DFT results

* NiCuPt3Fe4 in #8: PET-OMat-S (machine-learned potential) E_f -0.1 eV per atom
* Co3MoSi2Ge2 in #1: PET-OMat-S (machine-learned potential) E_f -0.3 eV per atom